GaAlO3 (space group R3c); PBE; net moment 0.00 μB/atom